DFT results

| Crystal | Space group | Case | Functional | Remark | Result |
|---|---|---|---|---|---|
| Zn2HgSeTe2 | P3m1 | - | WC | without LO-TO splitting | highest-frequency Γ mode without LO–TO splitting 198 cm^-1 |
| ZnCdW2O8 | P2 | - | PBE | - | atomic volume 12.3 Å3/atom |
| trigonal ordered W$_{0.5}$Mo$_{0.5}$S$_{0.5}$Te$_{1.5}$ | P3m1 | (0001) biaxial strain, ε = -2% | rev-vdW-DF2 | - | lattice parameter a 3.372 angstrom; unit-cell edge length c 13.75 angstrom; volumetric mass density 8.521 g/cm^3; average nearest-neighbor distance 2.624 angstrom; distance from molybdenum to the closest atom in its first coordination shell 2.440 angstrom; longest Mo–X distance (X = first-shell neighbor) 2.724 angstrom |
| W2SeTe3 | P3m1 | - | LAK | - | theoretical VBM–CBM gap 0.84 eV |
| triclinic YSc$_2$AlN$_4$ | P1 | P1 ordered phase, 58% dissimilar pairs | SCAN | - | effective mass of electrons 0.31 mₑ |
| rhombohedral BiGaO$_3$ | R3c | - | PBEsol | - | atomic volume 12.0 Å3/atom |
| trigonal ordered Cd$_{0.5}$Hg$_{0.5}$S$_{0.5}$Te$_{0.5}$ | P3m1 | (0001) biaxial strain, ε = -1% | PW91 | - | energy relative to the unstrained structure 1.375 meV atom⁻¹; mean biaxial stress (tension positive) -0.716 GPa |
| orthorhombic AuCuAl$_4$ | Cccm | uniaxial [100] strain of +2.4%, laterally clamped | PBE | - | electronic density of states near the Fermi level (within about 0.4 eV) 0.363 states/eV per atom; energy relative to the unstrained structure 4.400 meV atom⁻¹; σ (uniaxial, tension positive) 3.273 GPa |
| trigonal NbWS$_2$Te$_2$ | P3m1 | +0.5% [1$\bar{1}$00] uniaxial strain | PBE+D3(BJ) | - | atomic volume 21.5 Å3/atom |
| rhombohedral BiScSTe$_2$ | R3m | - | GW (G0W0 from PBE) | - | theoretical VBM–CBM gap 0.90 eV |
| CdZnTe2 | P3m1 | - | PBE | - | hole eff. mass (directional harmonic avg.) 0.174 mₑ |
| rhombohedral ordered ZnS$_{0.5}$Se$_{0.5}$ | R3m | +1.6% [0001] uniaxial strain | PBEsol | - | lattice parameter a 3.872 angstrom; unit-cell edge length c 19.37 angstrom; volumetric mass density 4.789 g/cm^3; average nearest-neighbor distance 2.359 angstrom; distance from sulfur to the closest atom in its first coordination shell 2.332 angstrom; longest S–X distance (X = first-shell neighbor) 2.357 angstrom |
| TaNbP2 | P4/mmm | - | PET-OMat-S (machine-learned potential) | without LO-TO splitting | highest-frequency Γ mode without LO–TO splitting 339 cm^-1 |
| trigonal PbSi$_5$C$_6$ | P31m | - | HSE06@PBE | - | theoretical E$_g$ (direct) 3.490 eV |
| trigonal ordered CuS$_{0.5}$Se$_{0.5}$ | P3m1 | at 10 GPa | PBE | - | change in cell volume -10.14 % |
| trigonal AlB$_5$N$_6$ | P31m | - | PBE | - | heat of formation -1.10 eV per atom |